We ran HSE06+BSE on F$_{6}$GaInSn [P3] and found that its index of refraction at 589 nm (excitons included) is 2.085.
We ran HSE06+BSE on Al$_{2}$LaLuO$_{6}$ [P$\bar{3}$m1] and found that its index of refraction at 589 nm (excitons included) is 2.006.